With r2SCAN, we obtain for an O atom (bonded to 2 In, 1 Ga and 1 Zn; 2.85 Å from the defect) at an O vacancy (charge 0; the missing O was bonded to 2 In and 2 Zn; nearest metals Zn at 1.5 Å, Zn at 1.9 Å, In at 1.9 Å, In at 2.4 Å and Ga at 3.5 Å) in amorphous phase of InGaZnO₄ (270 K/ps quench) (remark: such values missed their lab check; a learned potential made the glass) a C_Q(¹⁷O) of -1.66 MHz and an EFG asymmetry parameter η of 0.56. Calculations on an O atom (bonded to 2 In and 2 Zn; 1.69 Å from the defect) at interstitial H (charge -1; as a hydroxyl; nearest metals In at 2.3 Å, Zn at 2.4 Å, In at 2.5 Å, Zn at 2.5 Å and In at 2.7 Å) in amorphous mixed oxide of indium, gallium and zinc in the atomic proportions 4:1:1 with LAK on r2SCAN geometries (remark: such values missed their lab check; a learned potential made the glass; it may ionize in a larger cell; metals trap two of the electrons, and in HSE06 such forms are almost never as stable as charge +1) yield a C_Q(¹⁷O) of -2.14 MHz.